Formula & Space group & Theory & Remark & E_form [eV per atom] \\
\hline
Nb-Pd compound NbPd & P4/mmm & HSE06 hybrid DFT & doubtful: it includes the strain energy of another functional's geometry & -0.37 \\
Zr3Mo3N4 (zirconium molybdenum nitride) & R32 & r²SCAN+SOC & - & -0.96 \\
ordered Hg0.4Mg0.6S0.6Te0.4 & R3m & MACE-MPA-0 (machine-learned potential) & - & -0.74 \\
Hf-Au-Cu-Zn compound HfAuCuZn & F-43m & RPA@r²SCAN & - & -0.30 \\
Ag2ZnGeTe4 & I-4 & AM05 & doubtful: it includes the strain energy of another functional's geometry & -0.14 \\
Sr2CaMgO4 (strontium calcium magnesium oxide) & Cmmm & GGA-PBEsol & - & -2.67 \\
Au-Zn-Cu compound Au6ZnCu2 & P-1 & r2SCAN meta-GGA & - & -0.10 \\
La-Au-Zn compound LaAuZn2 & R3m & WC & doubtful: it includes the strain energy of another functional's geometry & -0.43 \\
Cs2SiAs2 & Ibam & r²SCAN+D4 & doubtful: it includes the strain energy of another functional's geometry & -0.59 \\
V-Co-Ir compound V3Co2Ir & C2/m & MACE-MPA-0 (machine-learned potential) & - & -0.28 \\
NaInRuH6 & P312 & r2SCAN meta-GGA & - & -0.15 \\
HfSnO4 (hafnium tin oxide) & Pnc2 & MACE-MPA-0 (machine-learned potential) & - & -2.73 \\